Calculated properties

[r2SCAN meta-GGA] Pt2AgB2 (I4/mmm, #139): absorption of a small sphere in water (400 to 700 nm) = 13 μm²/μm³, absorption of a small sphere in water (700 to 1350 nm) = 7.7 μm²/μm³
[r2SCAN meta-GGA] Zr3Al3C5 (P63/mmc): absorption of a small sphere in water (400 to 700 nm) = 11 μm²/μm³, absorption of a small sphere in water (700 to 1350 nm) = 8.6 μm²/μm³